Simulation summary

Formula	Symmetry	Case	expt.	Method	Remark	Result
ordered AlP0.5As0.5	P3m1, No. 156	(11-20) surface plane, 9.9 Å film	-	PBE+D3	-	theoretical band gap 1.7 eV
Ge3Si2C	P3m1, No. 156	neutral O_i, 24-atom cell	-	GFN1-xTB (tight binding)	-	electronic DOS in a window of about ±0.4 eV centered on the Fermi energy 0.136 states/eV per atom
PdSeS	Pca2_1, No. 29	neutral S_Se, 24-atom cell, from the pure elements	-	SevenNet-0 (machine-learned potential)	doubtful: it includes the strain energy of another functional's geometry	formation energy 0.0 eV
CuPt-ordered InGaP2	R3m	-	band gap 1.85 eV (CuPt-ordered, 298 K, ordered alloy, smallest gap observed)	HSE06@PBE	-	theoretical Eg (direct) 1.398 eV
MgZnCl4	C2/m	sheet, 2 layers	-	PBEsol+D3(BJ)	-	electron affinity 3.5 eV
Ga3Al2P2As3	Imm2, No. 44	(100) surface plane, 6.0 Å film	-	PET-OMat-S (machine-learned potential)	-	E_surf 0.7 J/m2
δ-TiN	-	(110) surface plane, 6.0 Å film	TiN (Fm-3m): work function 4.7 eV	DFT-PBE	-	work function 3.3 eV
fluorite-type CoSi2	Fm-3m, No. 225	(110) surface plane, 11.3 Å film	-	PW91	-	electronic DOS in a window of about ±0.2 eV centered on the Fermi energy 0.465 states/eV per atom
wurtzite BN	-	(10-10) surface plane, 4.4 Å film	BN (cubic, F-43m): electron affinity -0.3 eV	optB88-vdW	-	electron affinity 1.5 eV
ordered Ge0.75Si1.25C	Pm, No. 6	-	-	PET-MAD-S 1.6 (machine-learned potential)	-	formation energy from the elements 0.6 eV atom⁻¹
Ta2NbC3	Immm, No. 71	-	-	DFT-PBEsol	-	electronic DOS in a window of about ±0.2 eV centered on the Fermi energy 0.302 states/eV per atom
half-Heusler ScPtSb	F-43m	Ni substituting for Pt, 1 in 8	-	DFT (r2SCAN)	-	lattice parameter along the a axis 6.326 Å; average distance from the impurity site to the 8 nearest atoms 2.683 Å; relative change in volume per atom -1.404 %